- SrAuO<sub>2</sub> in #12: HSE06, on the structure from r2SCAN electronic contribution to the relative permittivity at the HSE06 level 5.18